Simulation summary

[GGA-PBEsol] ordered Mg₀.₅Zn₀.₅S [#156]: calculated band gap = 2.39 eV